formula, case, functional, remark, result
non-crystalline In–Ga–Zn oxide with [In]:[Ga]:[Zn] = 1:3:2, "Zn atom (bonded to 3 O; 3.74 Å from the defect) at interstitial H (charge +1; as a hydroxyl; nearest metals Ga at 2.4 Å, Zn at 2.6 Å, In at 2.6 Å, Ga at 2.7 Å and Zn at 2.9 Å)", LAK on r2SCAN geometries, such values missed their lab check; a learned potential made the glass, nuclear quadrupole coupling constant C_Q of ⁶⁷Zn 52.9 MHz
non-crystalline In–Ga–Zn oxide with [In]:[Ga]:[Zn] = 2:1:3, "Zn atom (bonded to 5 O; to 4 O without the defect; 3.82 Å from the defect) at an O vacancy (charge 0; the missing O was bonded to 1 In, 1 Ga and 2 Zn; nearest metals Zn at 1.7 Å, In at 1.7 Å, Ga at 2.0 Å, Zn at 2.4 Å and Zn at 3.5 Å)", LAK on r2SCAN geometries, such values missed their lab check; a learned potential made the glass; it may ionize in a larger cell; includes a lasting rearrangement of the glass, nuclear quadrupole coupling constant C_Q of ⁶⁷Zn -22.3 MHz
InGaZnO4 in a low-density amorphous state at 4.75 g/cm³, "Zn atom (bonded to 4 O at 1.94 to 2.00 Å), undefected host, quenched structure no. 6", r²SCAN, such values missed their lab check; a learned potential made the glass, nuclear quadrupole coupling constant C_Q of ⁶⁷Zn 9.9 MHz; ηQ 0.52
non-crystalline In–Ga–Zn oxide with [In]:[Ga]:[Zn] = 1:1:2, "Zn atom (bonded to 5 O at 1.92 to 2.33 Å), undefected host, quenched structure no. 3", LAK on r2SCAN geometries, such values missed their lab check; a learned potential made the glass, nuclear quadrupole coupling constant C_Q of ⁶⁷Zn -37.0 MHz
amorphous In-Ga-Zn oxide (In:Ga:Zn = 1:1:4), "Zn atom (bonded to 4 O; 3.82 Å from the defect) at an O vacancy holding one H (charge -1; as H on metal; the missing O was bonded to 1 In, 1 Ga and 2 Zn; nearest metals Zn at 1.6 Å, In at 1.6 Å, Zn at 2.1 Å, Zn at 2.4 Å and Ga at 2.9 Å)", LAK on r2SCAN geometries, "such values missed their lab check; a learned potential made the glass; it may ionize in a larger cell; metals trap two of the electrons, and in HSE06 such forms are almost never as stable as charge +1", nuclear quadrupole coupling constant C_Q of ⁶⁷Zn -15.3 MHz
amorphous indium zinc oxide with an atomic In:Zn ratio of 1:3, "Zn atom (bonded to 4 O at 1.97 to 2.06 Å), undefected host, quenched structure no. 3", r2SCAN with semicore states, "such values missed their lab check; a learned potential made the glass; the sign means little, as η is near 1", nuclear quadrupole coupling constant C_Q of ⁶⁷Zn 19.3 MHz
amorphous In-Ga-Zn oxide (In:Ga:Zn = 5:1:6), "Zn atom (bonded to 4 O at 1.91 to 2.09 Å), defect-free, quenched sample 4", LAK on r2SCAN geometries, such values missed their lab check; a learned potential made the glass, nuclear quadrupole coupling constant C_Q of ⁶⁷Zn 21.9 MHz
non-crystalline In–Ga–Zn oxide with [In]:[Ga]:[Zn] = 3:2:1, "Zn atom (bonded to 4 O at 1.95 to 2.12 Å), undefected host, quenched structure no. 1", r²SCAN, such values missed their lab check; a learned potential made the glass, nuclear quadrupole coupling constant C_Q of ⁶⁷Zn 19.5 MHz; ηQ 0.47
amorphous gallium zinc oxide with an atomic Ga:Zn ratio of 1:1, "Zn atom (neighbours O at 1.94, 1.98 and 2.01 Å; H at 1.70 Å; nearest metal Ga at 2.81 Å; 1.7 Å from the defect) at an O vacancy holding two H (charge 0; as two H on metals; the missing O was bonded to 2 Ga and 1 Zn; nearest metals Ga at 1.8 Å, Zn at 1.9 Å, Ga at 2.2 Å, Zn at 3.2 Å and Ga at 3.2 Å)", LAK on r2SCAN geometries, such values missed their lab check; a learned potential made the glass, nuclear quadrupole coupling constant C_Q of ⁶⁷Zn 16.9 MHz; ηQ 0.49
amorphous indium zinc oxide with an atomic In:Zn ratio of 5:1, "Zn atom (bonded to 4 O at 1.87 to 2.08 Å), undefected host, quenched structure no. 2", LAK on r2SCAN geometries, "such values missed their lab check; a learned potential made the glass; the sign means little, as η is near 1", nuclear quadrupole coupling constant C_Q of ⁶⁷Zn 23.9 MHz
amorphous In-Zn oxide (In:Zn = 1:1), "Zn atom (bonded to 4 O; 3.88 Å from the defect) at interstitial H (charge -1; as H on metal; nearest metals Zn at 1.7 Å, In at 1.8 Å, Zn at 2.5 Å, In at 2.8 Å and Zn at 3.3 Å)", HSE06 on r2SCAN geometries, such values missed their lab check; a learned potential made the glass; usually not the lowest form at this charge, nuclear quadrupole coupling constant C_Q of ⁶⁷Zn -26.1 MHz
non-crystalline In–Ga–Zn oxide with [In]:[Ga]:[Zn] = 4:1:1, "Zn atom (bonded to 5 O; to 6 O without the defect; 3.80 Å from the defect) at an O vacancy (charge 0; the missing O was bonded to 4 In; nearest metals In at 1.7 Å, In at 1.9 Å, In at 2.4 Å, In at 2.7 Å and In at 3.5 Å)", HSE06 on r2SCAN geometries, such values missed their lab check; a learned potential made the glass, nuclear quadrupole coupling constant C_Q of ⁶⁷Zn 14.2 MHz